4H-SiC [P63mc], C on Si's site next to vanadium (V, which isn't a vacancy) on Si's site, 4H polytype, charge 0, spin 1/2, on the quasi-cubic site of Si and the quasi-cubic site of Si, about C1 symmetry, nucleus: Si with 4 C at 1.87 to 1.89 Å, 3.14 Å from the atom with the most spin; r²SCAN on HSE06 geometries (remark: the isotropic part lacks core polarization); ²⁹Si isotropic hf coupling (Axx + Ayy + Azz)/3: -35.1 MHz; ²⁹Si anisotropic hyperfine parameter b (with A∥ = a + 2b): -2.31 MHz